DFT results

| Crystal | Case | Method | Remark | Result |
|---|---|---|---|---|
| gas-phase reaction e + GeCl₃(NCO) → GeCl₂(NCO) + Cl⁺ + 2e | - | PBE0-D3(BJ)//ωB97X-D3(BJ) | not checked against measurements | thermochemical threshold energy at 0 K 16.76 eV |
| single gas-phase pair of neutral Ge and Cd atoms | state: lowest found, energy reference: free atoms | scalar-relativistic CCSD(T) | not checked against measurements | interaction energy (1.3 Å apart) 43.85 eV; interaction energy (1.4 Å apart) 28.25 eV; interaction energy (1.5 Å apart) 18.26 eV; interaction energy (1.6 Å apart) 11.77 eV; interaction energy (1.8 Å apart) 4.424 eV; interaction energy (2 Å apart) 1.430 eV |
| V_O near the a-Al₂O₃/a-SiO₂ interface | at a depth of 0.5 Å in amorphous Al₂O₃ from interface 2, 3-fold coordinated by Al | TASK | one site in one model; a metastable level in HSE06; includes a wider rearrangement of the stack; not converged with the cell's size; a lower structure may be missing; the same calculation in HSE06 missed its lab check | transition level above valence band of amorphous Al2O3 (+2/+1) 3.82 eV |
| interstitial N at the Σ5 (310)[001] symmetric tilt grain boundary in CsCl-type NiAl | one solute atom per 0.78 nm² | RPBE | not checked against measurements | Rice-Wang change in the work of separation per solute atom (negative if embrittling) (solute left where the cleavage finds it) -0.35 eV |
| bixbyite indium(III) oxide | Cr substituting for In, C2-symmetric In site, charge +1, 2 unpaired electrons, no free-carrier scattering | HSE06 (partly with r²SCAN force constants) + T-matrix and Boltzmann transport | the same calculation in r2SCAN missed its lab check on dopants that give free carriers; the defect's scattering is probably a little low; leaves out scattering by the defect's spin or reorientation | threshold defect concentration (lowering the lattice thermal conductivity at 300 K by 10%) 1.8e+20 cm⁻³ |
| hydrogenation of hfac* by N₂H₄* to hfacH* and NH₂NH* on Rh(211) | Hhfac: hexafluoroacetylacetone (enol), hfac: hexafluoroacetylacetonate | harmonic transition-state theory on optB88-vdW//rev-vdW-DF2 | the same calculation in rev-vdW-DF2 missed its lab check on barriers | log10 of the backward rate constant in s⁻¹ (300 °C, per site at unit coverages) 9.0 |
| reaction Sc(acac)3* → Sc(CH3C(O)CHC(CH2)O)(acac)2* + H* on Al/Sc-terminated Al3Sc(111) | acac: acetylacetonate | rev-vdW-DF2 | - | C-H distance in the transition state (breaking bond) 1.56 Å; magnitude of the transition state's imaginary frequency (rigid slab) 909 cm-1; net Bader charge on the adsorbate in the transition state -4.01 e; zero-point correction to the forward barrier -0.17 eV |
| Si–O scission (cluster: Si(CH₃)(OH)₂-OSiH₃, model for: low-k SiCOH, etchant: aq. HF with H₃O⁺) | 1 M pre-complexed etchant, +3 explicit H2O, associative route | r²SCAN-D4/SMD//B3LYP-D4 | this method missed its lab check; in ωB97M-V/SMD it lies below a neighboring minimum, so is no barrier from that side | Gibbs energy of the third transition state relative to the separated reactants (Si-O breaks and H transfer, 25 °C) 41.9 kJ/mol |
| bare Ru(0001) | band of the Ru-N stretch of NH bonded to C and Ru (one mode per cell) at the reacting site after the step aniline → NHPh* + H* (aniline dissociates at a bond to H), 1.0 nm² cell | GGA-PBEsol | not checked against measurements; the product may have lower forms | infrared intensity (per cell, field normal to the surface) 3.0 km/mol |
| the gas-phase dissociative ionization e⁻ + SnClBr → SnCl + Br⁺ + 2 e⁻ | - | ωB97M-V//ωB97X-D3(BJ) | not checked against measurements | thermochemical threshold energy at 0 K 14.98 eV |
| amorphous InGaZnO4 (cooled at 3 K/ps) | Ga atom (neighbours O at 1.87, 1.93, 1.98, 1.99 and 2.07 Å; nearest metal Ga at 2.90 Å), defect-free, quenched sample 4 | LAK ΔSCF on r²SCAN geometries | not checked against measurements; a learned potential made the glass | core-level Ga 2p binding-energy shift (relative to its element's mean in the defect-free film) 0.41 eV |
| (0001) surface of β-Si₃N₄ with NH₂ and NH coverages of 6.0 and 6.0 nm⁻² | surface N atom (bonded to H and Si, and to Si of the adsorbate; donating an H bond to N; 0.1 Å above the adsorbate-free surface's top heavy atom) beside the adsorbed product of the step N-H* + SiH(NMe2)3 → N-SiH(NMe2)2* + HNMe2, adsorption density 0.67 nm⁻² | HSE06 ΔSCF on r²SCAN+rVV10 geometries | its lab check passed, but had no case like this; the product may have lower forms | core-level N 1s binding energy (from the vacuum level of the adsorbate-free surface, calibrated to one measured line) 401.40 eV; core-level N 1s binding-energy shift (relative to the substrate's own line) 0.97 eV |
| diamond (carbon) | substitutional Ga, total magnetic moment 1 μB for q = 0 and 0 μB for q = -1 | HSE06 + one-dimensional multiphonon theory | the carrier changes its orbital on the way; from an extrapolated curve; other routes probably dominate; such values missed their lab check badly, and real capture can be far faster | direct multiphonon capture cross-section at 300 K (hole capture at charge -1) 2.2e-16 cm²; direct multiphonon capture cross-section at 150 K (hole capture at charge -1) 3.8e-16 cm²; direct multiphonon capture cross-section at 450 K (hole capture at charge -1) 2.3e-16 cm²; direct multiphonon capture coefficient at 300 K (hole capture at charge -1) 3.4e-09 cm³/s; activation energy of the capture cross-section near 300 K (hole capture at charge -1) -0.01 eV |
| SiCl₃N(C(CH₃)(NCH₃))(CH₃)* → Me-amd* + SiCl₃* on the Co/Si-terminated CoSi(100) surface | Me-amd: N,N'-dimethylacetamidinate | RPBE//rev-vdW-DF2 | a lower, chelated state may have been missed; DFT didn't follow the whole path; the reactant is unbound in this method, so this means little | activation barrier from the adsorbed reactant 0.39 eV |
| the gas-phase dissociative ionization e⁻ + GeHMe2 → GeHMe + CH3⁺ + 2 e⁻ | - | r²SCAN-D4//ωB97X-D3(BJ) | not checked against measurements | thermochemical threshold energy at 0 K 12.28 eV |
| the reaction MoH2(EtCp)2* + H* → MoH2(EtCp)* + EtCpH* on Mo(110) | EtCpH: 1-ethylcyclopentadiene | RPBE//rev-vdW-DF2 | this method puts whole depositions too far uphill | reaction energy (each species adsorbed separately) 0.12 eV |